DFT results

V6Rh5Ir (space group #12)
functional: DFT-r2SCAN
volume: 13.6 Å³/atom

AuGaGe (space group #216)
functional: DFT-r2SCAN
volume: 19.5 Å³/atom

CsAcTiS4 (space group P21/m)
functional: r2SCAN+rVV10
volume: 30.5 Å³/atom

TiTa2Te4Se2 (space group #156)
functional: r2SCAN+rVV10
volume: 26.6 Å³/atom